Calculated properties

[HSE06] HfZrO4 (Pc), Ti on Hf's site next to interstitial H, polar orthorhombic phase, Hf and Zr in alternate (001) planes, charge -3, spin 1, about C1 symmetry, nucleus: Hf with 7 O at 2.06 to 2.23 Å, 3.47 Å from the atom with the most spin: atomic spin population (Voronoi partitioning) = 0.005 electrons, d-projected spin magnetization within the atom's PAW sphere = 0.005 electrons
[RPBE] GeH4 on an otherwise clean Cu(100) surface, coverage 0.99 per nm², reacted: split into GeH3 (on Cu) and H (on Cu), 1 Ge-H bond opened: shortest bond length between an Ge atom of the adsorbate and an Cu atom of the surface = 2.55 Å
[ωB97M-V with measured sublimation enthalpies] reaction NiCp2(g) + 43/2 O3(g) → Ni(s) + 10 CO2(g) + 7/2 H2(g) + 43/2 O2(g) + 3/2 H2O(g) (remark: this method missed its lab check): reaction enthalpy ΔH at T = 298 K = -87.65 eV
[ωB97M-V/SMD//B3LYP-D4] second intermediate in the aqueous cleavage of the Ge-N bond of GeF3-NHGe(OH)3 (a cluster model of the oxidised surface of a nitride of Ge) by HCl, 3 further explicit waters, etchant at 1 mol/L, its parts already together, associative path; at this point: adduct: Wiberg bond order (WBO) of the germanium–nitrogen bond to the leaving group = 0.61, partial charge on the central Ge from IAO population analysis = 1.69 e, net atomic charge of the leaving N from IAO population analysis = -0.89 e, Ge-Cl WBO (newly formed bond) = 0.87
[PBEsol] bare ruthenium (0001) substrate, band of the rock of CH3 bonded to N (mixed with the Hf-N stretch of N bonded to two C and Hf; skeletal bend at N bonded to two C and two Ru; the 4th highest in wavenumber of 4 such; 2 modes per cell) at the reacting site after the step Hf(NMe2)4 → Hf(NMe2)3* + NMe2*, in-plane cell area of 1.0 nm² (remark: not checked against measurements; the product may have lower forms): IR band intensity per simulation cell (electric field along the surface normal) = 4.2 km/mol
[LDA] a bilayer of MoSSe (S-Mo-Se from the bottom) on MoSSe (Se-Mo-S from the bottom) sliding from AbA BcB to AbA CaC stacking, under a vertical pressure of 1 GPa, sites lettered from the bottom, anions in capitals (remark: not checked against measurements): line energy of a shear domain wall in the Frenkel-Kontorova model = 1.280 eV/nm, tensile DW energy (FK model) = 2.046 eV/nm, tensile domain wall thickness in the FK model = 4.66 nm
[r2SCAN] uncovered (-111) face of HfO2 in the monoclinic phase, recoil ejection of Hf from the surface, PKA: Hf, 6 Hf-O bonds to the surface, depth 0.91 Å below the highest atom, polar angle 25° from the outward normal, random unblocked azimuth, 1.31 nm² cell, 0 K (remark: not checked against measurements): ΔE for removal of neutral Hf to infinity (all atoms frozen) = 24.62 eV
[harmonic transition-state theory on optB88-vdW//rev-vdW-DF2] elementary step CH3CH(CH)NCHCNC(CH3)CH3* → CH3C(CH3)NCCHN* + CH3CHCH* on CoSi2(110) with mixed Co/Si termination (remark: the same calculation in rev-vdW-DF2 missed its lab check on barriers): log10 of the rate constant of the forward reaction in s⁻¹ at 200 °C = 6.2, log10 of the rate constant of the forward reaction in s⁻¹ at 300 °C = 7.5, log10 of the rate constant of the forward reaction in s⁻¹ at 400 °C = 8.4, log10 of the reverse rate coefficient in s⁻¹ per surface site at 300 °C, for unit coverages of the reacting species = 2.9
[r2SCAN+rVV10] single Zn adatom on the Nb(110) surface: nearest-neighbour distance to Nb at the preferred adsorption site = 2.67 Å, adsorption height at the most stable site, measured from the clean surface's topmost atom = 2.02 Å, Bader partial charge at the energetically preferred site = -0.26 e, adatom local spin magnetic moment, magnitude, by Hirshfeld analysis at the energetically most favourable site = 0.00 Bohr magnetons
[r2SCAN molecular dynamics] clean (100) surface of silicon with buckled dimers in a p(2×2) arrangement, one impact of a neutral 25 eV Br atom, impacting along the normal, in-plane distances 1.79 Å from the uppermost Si and 0.84 Å from an Si 1.4 Å below the top, at 0 K, when the force on the projectile peaks (remark: one trajectory, not a mean): F_projectile = 14.9 eV/Å, d(projectile–nearest Si) = 1.87 Å, projectile depth below the topmost host atom (negative if above) = -0.54 Å, projectile KE = 21.76 eV
[HSE06 on r2SCAN geometries] InSb (space group F-43m) doped with 4.5×10²⁰ cm⁻³ Se occupying 3.12% of the Sb sublattice, neutral dopant repeated periodically, cell clamped at the dopant-free r2SCAN+rVV10 lattice, SO coupling ignored (remark: this method missed its lab check): theoretical Δ(EC − EV) of the pristine host with the same density n of jellium-compensated electrons = -0.012 eV
[optB86b-vdW on r2SCAN geometries] hexagonal ZrB2 (No. 191), interstitial Pt atom (Pt_i) (remark: not checked against measurements; may not be converged with the cell's size; it pushes an atom of B off its site): heat of solution of Pt from bulk platinum = 7.23 eV
[r2SCAN] amorphous Ga-Zn-O with Ga:Zn = 1:5, O atom (neighbours Zn at 1.79 Å (which has 3 O), Zn at 1.91 Å (4 O), Zn at 1.91 Å (4 O); 3.02 Å from the defect) at an O vacancy (charge 0; the missing O was bonded to 1 Ga and 2 Zn; nearest metals Ga at 1.5 Å, Zn at 1.5 Å, Zn at 2.2 Å, Zn at 3.2 Å and Zn at 3.6 Å) (remark: not checked against measurements; a learned potential made the glass; with the core hole its sign may differ): initial-state oxygen 1s core-electron binding energy minus its mean value in the film without defects = -0.41 eV, change in the atom's initial-state O 1s binding energy on introducing the defect = 0.45 eV
[r2SCAN+rVV10] β-Si3N4(0001) with 6.0 NH2 and 6.0 NH per nm², reaction N-SiH2(NEt2)* + NH2 → N-SiH2(NEtCHMe)* + NH3 (hydrogen abstraction by a radical; following N-H* + SiH2(NEt2)2 → N-SiH2(NEt2)* + HNEt2; the grafted Si is bonded to one NH of the surface), 1.50 nm² cell: highest occupied level of the slab relative to the vacuum level before the reaction = -4.36 eV, E_LUMO − E_vac of the slab before reaction = -0.57 eV, outward dipole moment of the cell at the transition state relative to the unreacted surface = -0.26 e Å
[rev-vdW-DF2 on r2SCAN+rVV10 geometries] one S atom on free-standing monolayer 1H-WSe2 with two Se vacancies, one in each face and as close as they can be (remark: r2SCAN+rVV10 missed the one such barrier measured; bonds of the sheet break open; only between two bound sites, not for getting free; assumes that the spin changes freely; leaving the opening costs more; partly strain, at r2SCAN+rVV10's lattice constant): Ea for sheet penetration from the landing site = 2.30 eV
[r2SCAN] hexagonal InN (P63mc) in which Si substitutes for 1.39% of the In (dopant concentration 4.5×10²⁰ cm⁻³), periodic neutral impurities, r2SCAN lattice of the undoped host, spin-orbit coupling neglected (remark: not checked against measurements): Fermi level relative to the conduction band minimum in the rigid-band model of the undoped host with the same number of electrons = 1.253 eV, DOS(EF) of the pristine host under equivalent rigid-band electron doping = 1.1e+21 per eV per cm³
[HSE06] zinc-blende ZnS, Ba atom occupying a Zn lattice site (BaZn) (remark: a charge may not be stable; the host's gap may be too narrow): (2+/+) CTL above the VBM = 0.20 eV, (2+/+) CTL below the CBM = 3.18 eV, (+/0) CTL above the VBM = 0.22 eV, (+/0) CTL below the CBM = 3.16 eV
[r2SCAN] beta-Ga2O3 (C2/m), C on O's site next to interstitial Ga, in its lowest form at each charge (remark: not checked against measurements): lowest eigenvalue of the elastic dipole tensor in charge state +1, with the Fermi level at the VBM (positive for lattice expansion) = 17.8 eV, middle eigenvalue of the elastic dipole tensor, charge state +1, EF at the valence band maximum (positive for lattice expansion) = 24.1 eV, elastic dipole tensor, max. principal value (q = +1, EF at VBM, > 0 for expansion) = 28.4 eV
[r2SCAN+rVV10] hydroxylated α-cristobalite SiO2(101) (single silanols, 4.9 OH/nm²), reaction Ge-O-H* + TiCl4 → Ge-O-TiCl3* + HCl (next cycle's ligand exchange; following O-H* + GeCl4 → O-GeCl3* + HCl and then O-GeCl3* + H2O → O-GeCl2(OH)* + HCl and then O-GeCl2(OH)* + H2O → O-GeCl(OH)2* + HCl and then O-GeCl(OH)2* + H2O → O-Ge(OH)3* + HCl; the grafted Ge is bonded to one O of the surface), in-plane supercell area of 1.63 nm²: highest occupied level of the slab relative to the vacuum level before the reaction = -8.07 eV, E_LUMO − E_vac of the slab before reaction = -1.60 eV, outward dipole moment of the cell at the transition state relative to the unreacted surface = -0.15 e Å
[r2SCAN] rutile TiO2 (P42/mnm), Hg on Ti's site, net spin 0 μB at charge 0 and 1 μB at charge -1, in a metastable form at charge -1 (remark: one charge is never the lowest (negative U); one charge would lose its carrier to a band; depends on the cell's size; such barriers missed their lab check, and real ones can be far lower): classical electron trapping barrier from configuration-coordinate potential energy curves, defect charge 0 before capture = 0.12 eV, Marcus barrier height for electron trapping at the defect with charge 0 = 0.12 eV
[LAK + Landauer transport] Mg at the Σ3 (111)[1-10] symmetric tilt grain boundary (coherent twin) in fcc Al, substituting for Al, 1.21 solute atoms per nm² (remark: the same calculation in r2SCAN missed its lab check on pure metals' clean boundaries; the solute hardly binds there; the solute's site lies off the boundary plane; may not be converged): excess specific resistance relative to the clean boundary = 0.007 fΩ m², specific resistance = 0.142 fΩ m², mean probability of electron backscattering at the interface = 16.3 %, area-normalized Landauer conductance = 1.148 ×10¹⁵ S/m²
[r2SCAN] C diffusion along the Σ5 (001) twist grain boundary in bcc Mo (remark: this method missed its lab check): segregation energy relative to the most stable site in bulk Mo (negative = favourable) = -2.97 eV
[r2SCAN on r2SCAN+rVV10 geometries] adsorbate-free Ge(100) with buckled Ge-Ge dimers in a p(2×2) arrangement, C atom (in C9H17N2Zr; bonded to H, 2 C and Zr; one of 5 alike) of the adsorbed product of the step ZrCp(NMe2)3 → Zr(C5H5)(NMe2)2* + NMe2*, surface coverage 0.78 nm⁻² (remark: the product may have lower forms): ground-state Bader charge of C = -0.13 e, max–min spread in initial-state C 1s chemical shifts among like atoms = 0.11 eV
[r2SCAN+rVV10 with HSE06 band edges] wurtzite CdS (No. 186), Rh atom occupying a Cd lattice site (RhCd): lowest stable charge state = 0.00 e
[HSE06] a Ge dangling bond (backed by two Ge and one O) with Al in place of the Ge near the interface of GeO2 on Ge(001), 0.8 Å into the Ge from interface 1 (remark: one site in one model; the defect moves or rebonds away from this site; this method missed its lab check): Fermi energy relative to the Ge VBM at which charge states -1 and -2 are equally stable = 0.13 eV
[binary-encounter-Bethe (BEB) theory on G0W0 levels//ωB97X-D3(BJ)] gaseous SnF4(NCMe), name: (acetonitrile)tetrafluorotin (remark: not checked against measurements): total electron-impact ionization cross section Q_ion(200 eV) = 11.9 Å², total electron-impact ionization cross section Q_ion(500 eV) = 7.61 Å², total electron-impact ionization cross section Q_ion(1000 eV) = 4.77 Å²
[harmonic transition-state theory on r2SCAN+rVV10//rev-vdW-DF2] CCHCCCHCHCC* dissociation into CHCCCHCHCC* and C* on Rh(100) (remark: the same calculation in rev-vdW-DF2 missed its lab check on barriers; close to its periodic image, so may depend on the cell's size): log10 of the rate constant of the forward reaction in s⁻¹ at 200 °C = 3.6, log10 of the rate constant of the forward reaction in s⁻¹ at 300 °C = 5.2, log10 of the rate constant of the forward reaction in s⁻¹ at 400 °C = 6.3, log10 of the reverse rate coefficient in s⁻¹ per surface site at 300 °C, for unit coverages of the reacting species = -2.1
[r2SCAN] amorphous InGaZnO_x (In/Ga/Zn molar ratio 1/3/2), In atom (bonded to 4 O; to 5 O without the defect; 2.34 Å from the defect) at an O vacancy (charge 0; the missing O was bonded to 2 In, 1 Ga and 1 Zn; nearest metals In at 1.8 Å, Zn at 1.9 Å, In at 2.3 Å, Zn at 3.2 Å and Ga at 3.2 Å) (remark: such values missed their lab check, which had only other elements; a learned potential made the glass; includes a lasting rearrangement of the glass; the sign means little, as η is near 1): ¹¹⁵In NQCC (C_Q) = 231 MHz, ηQ = 0.94
[binary-encounter-Bethe (BEB) theory on G0W0 levels//ωB97X-D3(BJ)] gaseous YBr3, name: yttrium tribromide (remark: not checked against measurements): Maxwell-averaged electron ionisation rate coefficient ⟨σv⟩ at Te = 2 eV = 5.8e-16 m³/s, Maxwell-averaged electron ionisation rate coefficient ⟨σv⟩ at Te = 3 eV = 5e-15 m³/s, Maxwell-averaged electron ionisation rate coefficient ⟨σv⟩ at Te = 5 eV = 3.1e-14 m³/s, Maxwell-averaged electron ionisation rate coefficient ⟨σv⟩ at Te = 10 eV = 1.4e-13 m³/s
[r2SCAN with HSE06 band edges] monoclinic WO3 (No. 14), Pt atom occupying a W lattice site (PtW): zero-phonon energy for hole capture at a centre of charge -2 = 1.58 eV, relaxation energy for hole capture in charge state -2 = 0.69 eV, classical hole capture barrier from the configuration coordinate diagram (initial charge -2) = 0.28 eV
[r2SCAN] amorphous In-Ga-Zn oxide (In:Ga:Zn = 1:2:1), O atom (bonded to 2 In and 1 Ga; 2.86 Å from the defect) at an O vacancy with two H 2.2 and 4.7 Å away (charge +2; as one H on metal and a hydroxyl; the missing O was bonded to 2 In, 1 Ga and 1 Zn; the metals nearest to the vacant site are Zn at 2.0 Å, Ga at 2.1 Å, In at 2.5 Å, In at 2.9 Å and Ga at 3.2 Å) (remark: such values missed their lab check; a learned potential made the glass): oxygen-17 quadrupolar coupling C_Q = 4.73 MHz, ηQ = 0.39
[LAK ΔSCF on r2SCAN geometries] amorphous InGaZnO_x (In/Ga/Zn molar ratio 3/2/1), In atom (with a share of the trapped electrons; neighbours O at 2.13, 2.20, 2.23, 2.23 and 2.42 Å; nearest metal Ga at 3.07 Å; 1.98 Å from the defect) at an O vacancy (charge 0; the missing O was bonded to 3 In and 1 Ga; nearest metals Ga at 1.6 Å, In at 2.0 Å, In at 2.6 Å, In at 2.6 Å and In at 3.6 Å) (remark: not checked against measurements; a learned potential made the glass): ΔEB(In 3d) with respect to the pristine-film In average = -0.23 eV